Si$_{4}$Ge$_{3}$Sn (space group P3m1), neutral Ge vacancy (VGe) (next to 4 Ge), 32-atom cell, chemical potentials of the pure elements | LAK (remark: doubtful: it includes the strain energy of another functional's geometry) | defect formation enthalpy ΔH$_{f}$ 2.5 eV